Within LAK on r²SCAN geometries, an O atom (bonded to 3 Ga; 3.32 Å from the defect) at interstitial H (charge -1; as a hydroxyl; nearest metals Ga at 2.2 Å, Zn at 2.5 Å, Ga at 2.5 Å, Ga at 2.7 Å and Ga at 3.1 Å) in amorphous gallium zinc oxide with an atomic Ga:Zn ratio of 5:1 (remark: such values missed their lab check; a learned potential made the glass; metals trap two of the electrons; includes a lasting rearrangement of the glass) is found to have a quadrupole coupling C_Q of ¹⁷O of 5.35 MHz.